DFT results

Q: What does HSE06 hybrid DFT give for nitrogen substituting for oxygen in amorphous InGaZnO4 generated with a cooling rate of 3 K/ps (O site, originally CN = 3 with r(O–Ga) = 1.84, 1.86 Å and r(O–In) = 2.20 Å) (remark: a learned potential made the glass; not checked against measurements, and a related check on crystals missed; a single hole may be bound too weakly; one site in one model)?
A: The (0/-1) CTL below the CBM is 1.25 eV and the (0/-1) CTL above the VBM is 1.48 eV.

Q: What does transition-state theory on optB88-vdW//r2SCAN+rVV10 give for bis(ethylbenzene)molybdenum adsorbed on a full inhibitor layer of bis(dimethylamino)dimethylsilane (bound by SiMe2(NMe2)2 → SiC4H12N* + C2H6N*; 1.3 per nm²) on bare W(110) slab (supercell area 1.48 nm², p_gas = 10 Pa) (remark: not checked against measurements; a structure isn't fully relaxed; with estimated vibrations)?
A: The lg θeq for molecular adsorption at 250 °C, with no reactions considered is -6.0.

Q: What does HSE06 (partly with r2SCAN force constants) + T-matrix and Boltzmann transport give for As incorporated on the O sublattice in monoclinic hafnium oxide in P2_1/c, #14 (O_3c site, off-site As, defect charge -1, N_def = 1×10²⁰ cm⁻³, scattering by carriers omitted, directional average) (remark: the same calculation in r2SCAN missed its lab check on dopants that give free carriers; the defect's scattering is probably a little low; the host's anharmonic force constants fit less well than usual)?
A: The phononic thermal conductivity kph at 200 K is 13.1 W/mK, the phononic thermal conductivity kph at 400 K is 7.45 W/mK and the phononic thermal conductivity kph at 600 K is 5.40 W/mK.

Q: What does rev-vdW-DF2 give for Ir(111) with adsorbed CF3C(O)CC(CF3)O?
A: The d_min(O–Ir), adsorbate O to surface Ir is 2.08 Å, the d_min(C–Ir), adsorbate C to surface Ir is 2.17 Å, the adsorbate O–C bond length is 1.27 Å, the length of the longest C-C bond within the adsorbed species is 1.55 Å and the max. C-F bond length (adsorbate) is 1.35 Å.

Task: estimate the r2SCAN ΔSCF on r2SCAN+rVV10 geometries result for a C atom (in C2H5; bonded to 3 H and C) of reacted C2H4 (turned into C2H5 (with H from the slab, on Si)) on Si(111):H with a single H on every topmost Si atom (surface coverage 0.87 nm⁻²) (remark: other products may be lower).
Answer: C 1s BE (vs. E_vac of the adsorbate-free surface, one-point calibration to experiment) 289.40 eV

Task: estimate the rev-vdW-DF2 result for an overlayer of CN on the Si-terminated hexagonal MoSi2(10-11) surface (periodic surface cell of 1.07 square nanometres) (remark: the surface itself rearranges).
Answer: eΦ at an adsorbate coverage of 0.9 per nm² 5.08 eV, q_Bader per adsorbate (average, 0.9 nm⁻²) -1.02 e, eΦ at an adsorbate coverage of 3.7 per nm² 5.16 eV, q_Bader per adsorbate (average, 3.7 nm⁻²) -1.50 e, eΦ at an adsorbate coverage of 5.6 per nm² 5.91 eV and q_Bader per adsorbate (average, 5.6 nm⁻²) -1.62 e

Task: estimate the r2SCAN with HSE06 band edges result for Sc incorporated on the Ga sublattice in CuAu-I Ga0.5Al0.5As (ordered phase of the alloy).
Answer: only stable charge state 0.00 e

Task: estimate the ωB97M-V//ωB97X-D3(BJ) result for the gas-phase ligand exchange Ni(CH2CHCH2)Cp + Zn(C2H5)2 → Ni(C2H5)Cp + Zn(CH2CHCH2)(C2H5) (remark: not checked against measurements).
Answer: heat of reaction ΔH at 298 K 93.7 kJ/mol, free enthalpy of reaction ΔrG at 100 °C and 1 bar 87.9 kJ/mol, free enthalpy of reaction ΔrG at 200 °C and 1 bar 86.6 kJ/mol, free enthalpy of reaction ΔrG at 300 °C and 1 bar 85.4 kJ/mol and free enthalpy of reaction ΔrG at 400 °C and 1 bar 84.2 kJ/mol

Q: What does RPBE//rev-vdW-DF2 give for the reaction cymene* → cyclo[C(CH(CH2)(CH3))CHCHC(CH3)CHCH]* + H* on Ru(10-15) (cymene: p-cymene)?
A: The intrinsic activation energy of the surface step, from the adsorbed reactant is 0.49 eV and the apparent activation barrier, referenced to the gas-phase reactant is -0.15 eV.

Q: What does HSE06 at r2SCAN's lattice give for interstitial H in zinc-blende InP in F-43m (charge +1, C3v symmetry, local vibrational mode: the highest of 4 found about its light atoms, mainly a stretch of P-H) (remark: further local modes may be missing)?
A: The harmonic wavenumber for a supercell of 64 lattice sites with single-k-point sampling is 2413 cm-1.

Task: estimate the scalar-relativistic ωB97M-V result for an isolated pair of neutral Zr and Xe atoms (lowest electronic state found, spin-unrestricted) (remark: unlike r2SCAN's).
Answer: net number of unpaired spins at a separation of 0.6 Å 2, net number of unpaired spins at a separation of 1.3 Å 0.00, net number of unpaired spins at a separation of 1.5 Å 2, net number of unpaired spins at a separation of 1.6 Å 2, net number of unpaired spins at a separation of 2.2 Å 2 and net number of unpaired spins at a separation of 2.4 Å 2

Q: What does PBEsol on rescaled r2SCAN geometries give for a free-standing 0.45 nm diameter [001] nanowire of titanium aluminide in P4/mmm, #123 (indices of the four-atom cell, 4 atoms per repeat, as Al2Ti2) (remark: not checked against measurements)?
A: The energy ΔE above the bulk crystalline phase (T = 0 K) is 1.907 eV/atom and the excess energy normalized by the nominal surface area at 0 K is 2.16 J/m^2.

Task: estimate the PBE0-D3(BJ)/SMD//B3LYP-D4 result for the aqueous cleavage of the Si-As bond of SiH2(OH)-AsH2 (a cluster model of arsenic-doped silicon) by OH⁻ (3 further explicit waters, etchant at 1 mol/L, associative path) (remark: this method missed its lab check).
Answer: maximum Gibbs energy rise from the reactants or any minimum to a later transition state at 25 °C 57.1 kJ/mol and log10 of the Eyring rate constant per bond (s⁻¹) at 25 °C and 1 M etchant 2.8

Task: estimate the PBE0-D3(BJ)//ωB97X-D3(BJ) result for the gas-phase dissociation Mo(NtBu)F2 → Mo(NtBu)F + F (remark: not checked against measurements).
Answer: D_0 5.21 eV

Task: estimate the rev-vdW-DF2 result for the reaction OH* → H* + O* on Pt(111) (remark: this method missed its lab check).
Answer: intrinsic activation energy of the surface step, from the adsorbed reactant 0.99 eV

Q: What does r2SCAN + T-matrix and Boltzmann transport give for La incorporated on the C sublattice in 3C-silicon carbide (defect charge +3, La in a relaxed off-site position, scattering by free carriers excluded, 1e20 defects per cm³) (remark: this method missed its lab check on dopants that give free carriers; the defect's scattering is probably a little low)?
A: The ⟨τph-def⁻¹⟩ at 2 THz is 4.5 ns⁻¹, the ⟨τph-def⁻¹⟩ at 3 THz is 680 ns⁻¹, the ⟨τph-def⁻¹⟩ at 4 THz is 330 ns⁻¹, the ⟨τph-def⁻¹⟩ at 6 THz is 110 ns⁻¹, the ⟨τph-def⁻¹⟩ at 8 THz is 210 ns⁻¹ and the ⟨τph-def⁻¹⟩ at 12 THz is 210 ns⁻¹.

Q: What does PBEsol on rescaled r2SCAN geometries (VASP) give for C on Ge's site at the coherent twin boundary on (111) in germanium in Fd-3m, #227 (defect charge 0, its bulk site taken as zero) (remark: not checked against measurements)?
A: The site energy at 1.2 Å from the fault center (hexagonal stacking) is 0.028 eV and the site energy at 2.1 Å from the fault center (cubic stacking) is -0.016 eV.

Task: estimate the RPBE//rev-vdW-DF2 result for the reaction Mo(CH2CHCHCH2)2* → Mo(CH2CHCHCH2)(CH2CHCHCH)* + H* on Mo(110) (remark: the barrier may be far too high, as the path may not begin at the reactant's lowest pose).
Answer: intrinsic activation energy of the surface step, from the adsorbed reactant 0.84 eV

Q: What does r2SCAN-D4//ωB97X-D3(BJ) give for the gas-phase dissociation RuH(CO) → RuH + CO (remark: not checked against measurements)?
A: The D_0 is 2.55 eV.

Q: What does PBEsol + Boltzmann transport with a constant mean free path give for cubic Laves phase TaBe2 (relaxed using the r2SCAN functional) (remark: the same calculation in r2SCAN missed its lab check; the mean Hall coefficient's sign depends on the scattering that is assumed)?
A: The ordinary low-field Hall coefficient RH at 295 K (negative for electrons) is -0.357 ×10⁻¹⁰ m³/C.

Task: estimate the PBEsol on HSE06 geometries result for a defect pair of a Si-site vacancy and a H interstitial in alpha-quartz silica in P3_221, #154 (charge 0, spin 1/2, about C1 symmetry, nucleus: Si with 4 O at 1.59 to 1.71 Å, 2.46 Å from the atom with the most spin).
Answer: Voronoi spin population of the atom 0.006 electrons

Q: What does DD-r2SCAN give for Hg incorporated on the Si sublattice in beta-silicon nitride in P6_3/m, #176 (ground-state configuration in each charge state) (remark: the supercell may bias an open shell's anisotropy; not checked against measurements)?
A: The P_min (q = -1, EF at VBM), lowest principal value of the elastic dipole tensor Pij (P > 0 for expansion) is 17.0 eV, the middle eigenvalue of the elastic dipole tensor, charge state -1, EF at the valence band maximum (positive for lattice expansion) is 29.8 eV and the largest elastic dipole eigenvalue at charge -1, Fermi energy at the valence-band maximum (positive if the lattice expands) is 30.4 eV.

Q: What does DD-RSH-CAM give for Pb incorporated on the Ti sublattice in rutile titanium dioxide in P4_2/mnm, #136 (remark: this charge state isn't settled)?
A: The shortest Pb–O bond length, q = +2 is 2.08 Å, the Pb displacement from the ideal lattice site, charge state +2 is 0.11 Å, the shortest Pb–O bond length, q = 0 is 2.11 Å, the Pb displacement from the ideal lattice site, charge state 0 is 0.00 Å, the shortest Pb–O bond length, q = -2 is 2.27 Å and the Pb displacement from the ideal lattice site, charge state -2 is 0.01 Å.

Q: What does B2GP-PLYP-D3(BJ)//ωB97X-D3(BJ) give for gaseous GeH2F2 (name: difluorogermane) (remark: not checked against measurements)?
A: The adiabatic IP is 12.09 eV, the adiabatic electron affinity (AEA) is 0.08 eV and the E(neutral) − E(anion) at the anion's equilibrium geometry is 2.44 eV.

Task: estimate the r2SCAN+rVV10 result for wurtzite GaN co-doped with Li (12.5% of cation sites) and Nb (12.5% of cation sites) (unstressed, disorder represented by a single Ga36Li6Nb6N48 quasirandom cell) (remark: this method missed its lab check; the gap is narrow, which makes responses unsure).
Answer: optical dielectric constant normal to the c-axis 6.35 and electronic contribution-only relative permittivity ε∞,33, 3 ∥ c 6.81

Q: What does r2SCAN meta-GGA give for an In atom (bonded to 5 O and 1 H; to 5 O without the defect; 2.04 Å from the defect) at interstitial H (charge -1; as H on metal; nearest metals Zn at 1.6 Å, In at 2.0 Å, Zn at 3.0 Å, Ga at 3.1 Å and Zn at 3.2 Å) in amorphous In-Ga-Zn oxide (In:Ga:Zn = 5:1:6) (remark: not checked against measurements; a learned potential made the glass; usually not the lowest form at this charge; without the cell's charged background, about 0.2 eV higher per unit of positive charge; with the core hole its sign may differ)?
A: The initial-state contribution to the In 1s binding energy shift from the average over In atoms in the defect-free film is -0.01 eV and the initial-state ΔBE(In 1s) vs. the same atom without the defect is 0.01 eV.

Task: estimate the r2SCAN meta-GGA result for nitrogen incorporated in place of oxygen in an amorphous In-Zn-O network (In-to-Zn ratio of 1 to 2) (at an O site originally bonded to Zn at 1.93 Å, Zn at 2.07 Å, Zn at 2.07 Å, Zn at 2.15 Å, Zn at 2.16 Å) (remark: a learned potential made the glass; not checked against measurements, and a related check on crystals missed; one site in one model).
Answer: O-vacancy filling reaction energy vs. ½N2 (q_empty = 0, q_filled = -1, EF at CBM, favorable below zero) 0.41 eV and O-vacancy filling reaction energy vs. ½N2 (q_empty = +2, q_filled = -1, EF at CBM, favorable below zero) 2.05 eV

Q: What does PBE0-D3(BJ)//ωB97X-D3(BJ) give for the gas-phase ion-pair formation e⁻ + ZrCl2(NMe2) → ZrCl2⁺ + NMe2⁻ + e⁻ (remark: not checked against measurements)?
A: The 0 K thermochemical limit for the reaction is 10.84 eV.

Q: What does HSE06 on r2SCAN+rVV10 geometries give for Ge-substituted Hf0.5Zr0.5O2 (monoclinic, P21/c) with a Ge cation fraction of 6.25% (in-plane lattice fixed to the polar phase's (111) plane at -2% biaxial strain, most stable orientation of this phase, one Hf15Zr15Ge2O64 special quasirandom structure) (remark: not checked against measurements; the monoclinic phase is strongly distorted)?
A: The theoretical band gap (counting any defect levels) is 5.72 eV.

Q: What does r2SCAN+rVV10 with spin–orbit coupling give for Ti substituting for Mo in free-standing monolayer 2H-MoSe2 (remark: such values missed their lab check)?
A: The (-1/-2) CTL above the VBM is 1.36 eV, the (-1/-2) CTL below the CBM is 0.10 eV and the ε(-1/-2) vs. vacuum is -4.12 eV.

Task: estimate the rev-vdW-DF2 result for W_Hf in free-standing monolayer 1T-HfS2 (remark: such values missed their lab check).
Answer: (+2/+1) CTL above the VBM -0.02 eV, (+2/+1) CTL below the CBM 1.24 eV, ε(+2/+1) vs. vacuum -6.54 eV, (+1/0) CTL above the VBM 0.44 eV, (+1/0) CTL below the CBM 0.79 eV and ε(+1/0) vs. vacuum -6.08 eV

Q: What does rev-vdW-DF2//r2SCAN+rVV10 give for the etch step *Zr + *OH + HCl(g) → *Zr-Cl + H2O(g) (HCl turning OH into H2O; once the site has reacted with 1 HCl) on clean (-111)-oriented slab of monoclinic ZrO2 (in-plane supercell area: 1.33 nm2) (remark: not checked against measurements)?
A: The E_ads of the reactant prior to reaction (more negative = stronger binding) is -0.42 eV and the reaction energy before product desorption, relative to the separated reactants is -0.80 eV.